DFT results

ordered W0.5Mo0.5Se2, Ta incorporated on the W sublattice in a sheet, 1 out of 6 by GGA-PBE (remark: doubtful) → substitutional energy -0.6 eV
ordered Zr0.5Ti0.5O2 (I4_1/a, No. 88) by PET-MAD-S 1.6 (machine-learned potential) → atomic volume 11 Å³ per atom
YAg2Au2In (Imm2) by SCAN → density of states N(E) averaged over approximately E_F ± 0.4 eV 0.138 states/eV per atom
SrH2, (111) film, about 10 Å thick, with Cl for the outermost H by WC → conduction band minimum below the vacuum level 4.3 eV